## silver bismuth tungstate (I-4)
GW (G0W0 from r²SCAN) results
theoretical widest gap near the Fermi level: 4.223 eV
theoretical gap between filled and empty levels: 4.223 eV

## AgNCO (P21/m)
GW (G0W0 from r²SCAN) results
theoretical widest gap near the Fermi level: 5.041 eV
theoretical gap between filled and empty levels: 5.041 eV